Simulation summary

- intermetallic MgNi2Ga(110) surface (space group P4/mmm), slab thickness = 4.1 Å: DFT-r2SCAN work function 4.29 eV